First-principles data

formula  symmetry  theory  E_exf per unit area [meV/Å²]
Ge2Sb2Te4Se  #156  r²SCAN+D4  16.9